According to r²SCAN, BaMgF6 (C2/m, no. 12) has a formation energy of -2.94 eV/atom.

At the r²SCAN level, Ag4SnSb (P4mm, no. 99) shows a formation energy of 0.06 eV/atom.

According to r²SCAN, GdTm(PO4)2 (I-4m2, no. 119) has a formation energy of -3.29 eV/atom.

According to r2SCAN+rVV10, TlBaNbS4 (Pnma, no. 62) has a formation energy of -1.41 eV/atom.

At the r2SCAN+rVV10 level, RbAgMnSe2 (Cmme, no. 67) shows a formation energy of -0.91 eV/atom.

According to r2SCAN+rVV10, Ca3PbPo4 (Pmmm, no. 47) has a formation energy of -1.29 eV/atom.

According to r²SCAN, Ti4Ru3Al (Pmmm, no. 47) has a formation energy of -0.70 eV/atom.

According to r2SCAN+rVV10, Ba6As2O (P2_1/c, no. 14) has a formation energy of -1.33 eV/atom.

According to r2SCAN+U, Na2CuCl4 (C2/m) has a formation energy of -1.50 eV/atom.

According to r²SCAN, SrScIrO6 (P312, no. 149) has a formation energy of -2.08 eV/atom.

At the r²SCAN level, CaBe2Ge2-type NdIr2Si2 shows a formation energy of -1.12 eV/atom.

According to r²SCAN, Zn3Al24O40 (Cm, no. 8) has a formation energy of -3.05 eV/atom.

At the r²SCAN level, ScMg2Rh3 (P-3m1, no. 164) shows a formation energy of -0.73 eV/atom.

At the r2SCAN+rVV10 level, Cs4NdPm3Se8 (R-3m, no. 166) shows a formation energy of -2.03 eV/atom.

According to r²SCAN, NbRh2Pd (P4/mmm) has a formation energy of -0.49 eV/atom.

According to r²SCAN, MgPtAl3 (P2_1/m, no. 11) has a formation energy of -0.56 eV/atom.